rhombohedral GaAl6PAs6 [R3m]; DFT-PBEsol; calculated max. energy gap near EF: 1.247 eV; calculated E_gap (HOMO-LUMO): 1.247 eV
(100) tetragonal LaNiAs2 surface [P4/nmm], 5.9 Å thin film; BLYP (remark: doubtful: it includes the strain energy of another functional's geometry); γ_surf: 0.72 J m⁻²
rhombohedral BeCd4SSe4 [R3m], neutral H interstitial, 40-atom supercell, referenced to the pure elements; PET-OMAD-S (machine-learned potential); E_f: 1.01 eV
orthorhombic ZrPdSi [Pnma], neutral Pd on the Zr site, 24-atom supercell, referenced to the pure elements; DFT-PBEsol; E_f: 2.19 eV
cubic Na5Li3 [Im-3m]; DFT-HSE06; cell volume per atom: 31.2 A^3/atom
TaW3Co6 [P1]; DFT-PBEsol; ΔEf: -0.03 eV per atom
(110) monoclinic LiVSi2O6 surface [C2/c], 12.5 Å thin film; rVV10 (remark: doubtful: the gap is so narrow that the bands may be crossed or inverted); calculated band-gap energy: 0.09 eV
orthorhombic WTiMo2S8 [Pmm2], neutral Mo self-interstitial, periodic cell with 24 atoms; HSE03 (remark: doubtful: the cells may differ in a second way, such as a distortion that only some of them made, so their differences needn't come from the stated change); density of states N(E) averaged over approximately EF ± 0.4 eV: 0.212 states/eV per atom
tetragonal Sc5Sn2Sb [I4/mcm]; AM05 (remark: doubtful: the average over energy may be far from the value at the Fermi level itself, and can even change the other way); density of states N(E) averaged over approximately EF ± 0.4 eV: 1.172 states/eV per atom
trigonal TiCo2NiSi5 [P3m1]; r²SCAN-L; density of states N(E) averaged over approximately EF ± 0.4 eV: 0.399 states/eV per atom
(001) orthorhombic Fe6AlSi5 surface [Immm], 5.8 Å thin film; DFT-r2SCAN (remark: doubtful: it includes the strain energy of another functional's geometry); γ_surf: 2.06 J m⁻²
(100) tetragonal YFe2Ge2 surface [I4/mmm], 7.9 Å thin film; DFT-r2SCAN (remark: doubtful: it includes the strain energy of another functional's geometry); γ_surf: 1.46 J m⁻²
H2P2ZrO6 [P-3], sheet, 2 layers; rVV10; VBM depth below vacuum: 6.85 eV
(100) orthorhombic CsRb4I5 surface [Immm], 7.8 Å thin film; DFT-r2SCAN; CBM depth below vacuum: 1.39 eV
trigonal Cd5HgS3Se3 [P3m1], Hg-site Li, 1-in-4 replacement; DFT-HSE06 (remark: doubtful); net spin magnetisation per cell: 0.000 μB; largest on-site spin moment: 0.000 μB
tetragonal CaZn3Ga [I4mm]; WC; density of states N(E) averaged over approximately EF ± 0.2 eV: 0.411 states/eV per atom
Fe2Al, film with its surfaces parallel to the (0001) planes, ~10 Å thick ({111} of the parent cubic lattice), outermost Fe replaced by Cr; DFT-HSE06; density of states N(E) averaged over approximately EF ± 0.2 eV: 0.309 states/eV per atom; spin polarization near EF: 16.35 %; largest on-site spin moment: 3.898 μB
KNaRu2O6 [C2/c], Cs substituting for K, 1 in 4; DFT-HSE06 (remark: not the ground state); calculated max. energy gap near EF: 2.332 eV; largest on-site spin moment: 0.488 μB
MgHg2ZnS4 [R3m], (11-20) surface, 4.0 Å film; HISS; calculated band-gap energy: 3.72 eV
ZrTi2Nb2N5 [I4mm]; DFT-r2SCAN; ΔEf: -1.60 eV per atom
(010) orthorhombic Cs2PdBi2 surface [Cmcm], 7.6 Å thin film; DFT-HSE06; γ_surf: 0.13 J m⁻²
Sc2O, (101) film, about 12 Å thick, with Lu for the outermost Sc; DFT-PBEsol; average nearest-neighbour interatomic distance: 2.174 Å; separation of the outermost nuclei along the surface normal: 11.02 Å; substituent–host NN distance in the slab: 2.161 Å
tetragonal Ti2VMo5 [I4/mmm], neutral Ti on the Mo site (next to 8 Mo), periodic cell with 32 atoms; HSEsol; density of states N(E) averaged over approximately EF ± 0.4 eV: 0.963 states/eV per atom
(101) rutile-type SiO2 surface, 9.0 Å thin film; DFT-HSE06; VBM depth below vacuum: 8.14 eV [lab value: SiO2 (amorphous): ionisation energy 9.4 eV]
monoclinic WMoO6 [Pm], two-dimensional structure, 1L; HSE06@PBE; calculated direct gap Eg,dir: 3.849 eV
orthorhombic Co2WGe2 [Fmmm]; DFT-PBEsol; density of states N(E) averaged over approximately EF ± 0.4 eV: 0.849 states/eV per atom; Hill shear modulus: 42.39 GPa; VRH-averaged elastic modulus E: 119.3 GPa; Hill-averaged Poisson ratio: 0.408; aggregate compressional wave velocity VP: 4.908 km/s; polycrystalline shear wave velocity: 1.938 km/s
monoclinic MgIrO4 [P2_1/c]; DFT-PBEsol; ΔEf: -1.39 eV per atom
α′-Ag3In [Pm-3m], Cu substituting for In, 1 in 8; r²SCAN+SOC; density of states N(E) averaged over approximately EF ± 0.4 eV: 0.285 states/eV per atom
Sn2NiF6 [P-3], (10-10) surface, 5.1 Å film; DFT-HSE06; average nearest-neighbour interatomic distance: 2.040 Å; distance between the top and bottom atomic planes of the slab: 3.320 Å; minimum nearest-neighbour distance: 1.968 Å
(0001) rhombohedral ScFe6Ge4 surface [R-3m], 6.5 Å thin film; DFT-r2SCAN (remark: not the ground state); density of states N(E) averaged over approximately EF ± 0.2 eV: 0.612 states/eV per atom; spin polarization near EF: -5.23 %; largest on-site spin moment: 2.932 μB
tetragonal Ir5GaAl4 [P4/mmm], neutral Ga on the Ir site (site 1 of 3), periodic cell with 40 atoms; DFT-PBEsol; density of states N(E) averaged over approximately EF ± 0.4 eV: 0.382 states/eV per atom
β′-MoO3, Mo-site Re (site 2 of 2), 1-in-8 replacement; r²SCAN+rVV10; substitutional energy: 1.53 eV